DFT results

Si0.5Ge0.5(100)-(2×1) with one H per dimer atom, after substituting Cl for 0.8 H per nm², 1.23 nm² slab cell; r²SCAN+rVV10 (remark: one random arrangement of the alloy; this method missed its lab check on level shifts); E_HOMO of the slab (vs. vacuum level): -5.23 eV; vacuum-aligned CBM energy of the slab: -3.78 eV